Calculated properties

HfTa (R-3m) by PBE → density of states within about 0.2 eV of the Fermi level 1.326 states/eV per atom, mean Fermi velocity 5.142 10⁵ m/s
W3SiGe5 (Fmm2) by BLYP → density of states within about 0.2 eV of the Fermi level 0.248 states/eV per atom
LiNiOS (P3m1), (11-20) slab, slab thickness = 6.0 Å by BLYP → density of states within about 0.2 eV of the Fermi level 0.697 states/eV per atom
In2AsBi (P4mm), isolated sheet, layer count 1 by r2SCAN+D3(BJ) → density of states within about 0.2 eV of the Fermi level 0.236 states/eV per atom
NbAl3, (100) thin film, ca. 8 Å thick by LDA → density of states within about 0.2 eV of the Fermi level 0.615 states/eV per atom
W4SeTe7 (Pm), isolated sheet, layer count 1 by optB86b-vdW → density of states within about 0.2 eV of the Fermi level 0.202 states/eV per atom
L21 Ni2MnSn, (110) slab, slab thickness = 6.4 Å by LDA → density of states within about 0.2 eV of the Fermi level 0.622 states/eV per atom, spin polarisation near the Fermi level -18.70 %, largest spin moment on one atom 3.967 μB
NiRu (P4/mmm), (110) surface, 10.9 Å film by LDA (VWN) → density of states within about 0.2 eV of the Fermi level 1.536 states/eV per atom
CoAl (R-3m), (10-10) surface, 3.9 Å film by PBE → density of states within about 0.2 eV of the Fermi level 1.055 states/eV per atom, spin polarisation near the Fermi level -47.99 %, largest spin moment on one atom 1.482 μB
AuIn2, (111) thin film, ca. 11 Å thick by r2SCAN → density of states within about 0.2 eV of the Fermi level 0.419 states/eV per atom
NbSn2 (Fddd), (010) slab, slab thickness = 7.4 Å by PBEsol → density of states within about 0.2 eV of the Fermi level 0.749 states/eV per atom
CdI2-type FeI2, isolated sheet, 4 monolayers by r2SCAN (remark: not the ground state) → density of states within about 0.2 eV of the Fermi level 0.890 states/eV per atom, spin polarisation near the Fermi level -100 %, largest spin moment on one atom 3.505 μB
TiPdSi2 (Pmn21), (100) slab, slab thickness = 7.8 Å by PBE → density of states within about 0.2 eV of the Fermi level 0.555 states/eV per atom
ZrNb3C4 (R-3m), (11-20) slab, slab thickness = 4.8 Å by PBEsol → density of states within about 0.2 eV of the Fermi level 0.596 states/eV per atom
Ti2Mo2CN3 (Imm2), (100) slab, slab thickness = 5.7 Å by r2SCAN → density of states within about 0.2 eV of the Fermi level 0.350 states/eV per atom
AgSe (F-43m) by PBE → density of states within about 0.2 eV of the Fermi level 0.942 states/eV per atom, mean Fermi velocity 4.790 10⁵ m/s
LuCoTeSe (P3m1), (11-20) slab, slab thickness = 7.5 Å by revPBE → density of states within about 0.2 eV of the Fermi level 1.002 states/eV per atom
Mo2ReS6 (Cm), isolated sheet, 2 monolayers by PBE+D3(BJ) → density of states within about 0.2 eV of the Fermi level 0.506 states/eV per atom
AlW2 (Fmmm), (001) slab, slab thickness = 13.1 Å by PBEsol → density of states within about 0.2 eV of the Fermi level 0.834 states/eV per atom
VPtNi (Imm2), (010) slab, slab thickness = 9.1 Å by PBE → density of states within about 0.2 eV of the Fermi level 1.345 states/eV per atom
Ge2Si (I4/mmm), isolated sheet, 4 monolayers by LDA (remark: doubtful: the k-mesh, or the interpolation on it, may be too coarse) → density of states within about 0.2 eV of the Fermi level 0.410 states/eV per atom
ScRu, (110) thin film, ≈9 Å thick, Sc → Zr substitution at the outermost Sc sites by PBE+SOC (remark: doubtful: the average over energy may be far from the value at the Fermi level itself, and can even change the other way) → density of states within about 0.2 eV of the Fermi level 0.995 states/eV per atom
TiW4 (C2/m) by PW91 → density of states within about 0.2 eV of the Fermi level 0.645 states/eV per atom
Ni2InSb (Pmn21) by PBE → density of states within about 0.2 eV of the Fermi level 0.379 states/eV per atom
TiNiSi2 (Pmn21), (100) slab, slab thickness = 7.6 Å by PBE → density of states within about 0.2 eV of the Fermi level 0.476 states/eV per atom
CoNiB (Ima2) by PBEsol → density of states within about 0.2 eV of the Fermi level 1.001 states/eV per atom, spin polarisation near the Fermi level -26.19 %, largest spin moment on one atom 0.274 μB
fluorite-type CoSi2 (Fm-3m), (110) surface, 7.5 Å film by PBEsol → density of states within about 0.2 eV of the Fermi level 0.636 states/eV per atom
InP, (10-10) thin film, ca. 10 Å thick by PBEsol → density of states within about 0.2 eV of the Fermi level 0.482 states/eV per atom
PdNiSi2 (Pmc21) by PBEsol → density of states within about 0.2 eV of the Fermi level 0.245 states/eV per atom
W6Mo (C2/m) by PBEsol → density of states within about 0.2 eV of the Fermi level 0.482 states/eV per atom, shear modulus (Hill average) 156.2 GPa, Young's modulus (Hill average) 402.7 GPa, Poisson's ratio (Hill average) 0.289, longitudinal speed of sound in a polycrystal 5.378 km/s, transverse speed of sound in a polycrystal 2.931 km/s
PtAl (P4/mmm), (110) slab, slab thickness = 11.4 Å by PBE → density of states within about 0.2 eV of the Fermi level 0.295 states/eV per atom
Sc2In (P63/mmc), (10-10) slab, slab thickness = 13.0 Å by PBEsol → density of states within about 0.2 eV of the Fermi level 1.037 states/eV per atom